* Mn2 Mo1 Pd9 [P4/mmm]: r2SCAN average volume per atom 14.9 Å3/atom